Simulation summary

| Compound | System | Method | Remark | Rh 3d5/2 BE (vs. E$_{F}$, one-point calibration to experiment) [eV] | E$_{B}$(Rh 3d5/2) − E$_{B}$(substrate Rh 3d5/2) [eV] |
|---|---|---|---|---|---|
| adsorbate-free Rh(111) | surface Rh atom (bonded to 9 Rh, and to 2 C of the adsorbate; 0.2 Å above the adsorbate-free surface's top heavy atom) beside intact adsorbed acetylacetone (enol), coverage 1.01 per nm² | RPBE ΔSCF on r2SCAN+rVV10 geometries | its lab check passed, but had no case like this | 307.19 | -0.03 |